First-principles data

| crystal | system | theory | remark | log10 of the lowest-barrier reaction rate (per second) from H2 to metal-bound H and hydroxyl at 100 °C in charge state 0 | log10 of the lowest-barrier reaction rate (per second) from H2 to metal-bound H and hydroxyl at 250 °C in charge state 0 | log10 of the lowest-barrier reaction rate (per second) from H2 to metal-bound H and hydroxyl at 400 °C in charge state 0 |
|---|---|---|---|---|---|---|
| an interstitial H2 molecule in amorphous InGaZnO4 of low density (5.24 g/cm³) | mean over sites beside voids | DD-PBE0 + transition-state theory with r²SCAN prefactors | a learned potential made the glass; not checked against measurements | 4.0 | 5.9 | 6.9 |